Calculated properties

H loss from Si2H6* to form SiH3SiH2* and H* on the Si-terminated (111) facet of C54-type TiSi2 already bearing 8.8 Br adatoms per nm², cell cross-section 1.36 nm^2 by r2SCAN+rVV10//rev-vdW-DF2 (remark: the same calculation in rev-vdW-DF2 missed its lab check on clean surfaces' barriers; the layer has a lower arrangement that the search missed; the surface itself rearranges; the search may have missed a lower arrangement of the layer; may include a further rebuilding of the surface; the layer is metastable; it binds differently on the clean surface) -> transition-state energy relative to that on the clean surface, both referenced to the gas phase 1.90 eV
reaction Ir(MeCp)(cod)* → Ir(cyclo[CCH2CH2CHCHCH2CH2CH])(MeCp)* + H* on Ir(111) precovered with 0.6 (MeCp) per nm², 1.61 nm² cell, cod: 1,5-cyclooctadiene by optB88-vdW//rev-vdW-DF2 (remark: the same calculation in rev-vdW-DF2 missed its lab check on clean surfaces' barriers; it binds differently on the clean surface; the clean surface's value is doubtful) -> transition-state energy relative to that on the clean surface, both referenced to the gas phase 0.33 eV
SiH4* → SiH3* + H* on Mo(110) precovered with 10.7 Si/nm², cell cross-section 1.12 nm^2 by rev-vdW-DF2 (remark: this method missed its lab check on clean surfaces' barriers; it binds differently on the clean surface; the clean surface's value is doubtful) -> transition-state energy relative to that on the clean surface, both referenced to the gas phase 2.48 eV
reaction Ni(tmeda)Cl2* → Ni(CH3N(CH3)CH2CHN(CH3)CH3)Cl2* + H* on Al/Ni-terminated NiAl(110) precovered with 12.2 Al per nm², 1.64 nm² cell, tmeda: tetramethylethylenediamine by optB88-vdW//rev-vdW-DF2 (remark: the same calculation in rev-vdW-DF2 missed its lab check on clean surfaces' barriers; the surface itself rearranges; only an estimate, as no saddle converged; it binds differently on the clean surface) -> transition-state energy relative to that on the clean surface, both referenced to the gas phase -1.75 eV
O2 dissociation (O2* → 2 O*) on Rh(111) with 3.0 preadsorbed CH2CHCH2 per nm², cell cross-section 1.01 nm^2 by optB88-vdW//rev-vdW-DF2 (remark: the same calculation in rev-vdW-DF2 missed its lab check on clean surfaces' barriers; the clean surface's value is doubtful) -> transition-state energy relative to that on the clean surface, both referenced to the gas phase -0.21 eV
H2* → 2 H* on Cp-precovered Ru(0001) (2.5 Cp/nm²), cell cross-section 1.59 nm^2 by optB88-vdW//rev-vdW-DF2 (remark: the same calculation in rev-vdW-DF2 missed its lab check on clean surfaces' barriers; the clean surface's cell may differ in width; the top lies below the separated reactants or products) -> transition-state energy relative to that on the clean surface, both referenced to the gas phase 0.02 eV
reaction Cu(dmap)2* → Cu(CH3N(CH3)CH2C(CH3)O)(dmap)* + H* on Al-terminated θ-CuAl2(001) precovered with 21.9 Cu per nm², 1.83 nm² cell, dmap: 1-dimethylamino-2-propoxide by r2SCAN+rVV10//rev-vdW-DF2 (remark: the same calculation in rev-vdW-DF2 missed its lab check on clean surfaces' barriers; the layer has a lower arrangement that the search missed; the barrier may be far too high, as the path may not begin at the reactant's lowest pose; the surface itself rearranges; the layer rearranges into a lower form than its reference; the layer is metastable; it binds differently on the clean surface) -> transition-state energy relative to that on the clean surface, both referenced to the gas phase -0.17 eV
reaction MoF6* + H* → MoF5* + HF* on Si-terminated tetragonal MoSi2(112) precovered with 7.3 H per nm², cell cross-section 1.24 nm^2 by rev-vdW-DF2 (remark: this method missed its lab check on clean surfaces' barriers; a lower path, on which other bonds change too, may exist; the clean surface's value is doubtful; it binds differently on the clean surface) -> transition-state energy relative to that on the clean surface, both referenced to the gas phase 1.04 eV
reaction H2* → 2 H* on Si-terminated CoSi2(111) precovered with 16.1 Si per nm², cell cross-section 1.12 nm^2 by RPBE//rev-vdW-DF2 (remark: the clean surface was searched harder than the layer; the clean surface's value is doubtful; it binds differently on the clean surface) -> transition-state energy relative to that on the clean surface, both referenced to the gas phase 0.23 eV
bond cleavage in Si2H6* yielding SiH3SiH2* and H* on the Ni/Si-terminated (111) facet of NiSi decorated with Si adatoms at 2.6 nm⁻², cell cross-section 1.16 nm^2 by rev-vdW-DF2 (remark: this method missed its lab check on clean surfaces' barriers; it binds differently on the clean surface; the clean surface's value is doubtful) -> transition-state energy relative to that on the clean surface, both referenced to the gas phase 0.32 eV
reaction Ru(acac)2(CO)2* → Ru(acac)2(CO)* + CO* on Al-terminated RuAl(100) precovered with 1.9 acac per nm², 1.61 nm² cell, acac: acetylacetonate by r2SCAN+rVV10//rev-vdW-DF2 (remark: the same calculation in rev-vdW-DF2 missed its lab check on clean surfaces' barriers; the barrier may be too high, as the path starts above the reactants' lowest state; the saddle has no imaginary mode on a rigid slab; the clean surface was searched harder than the layer; it binds differently on the clean surface) -> transition-state energy relative to that on the clean surface, both referenced to the gas phase 0.21 eV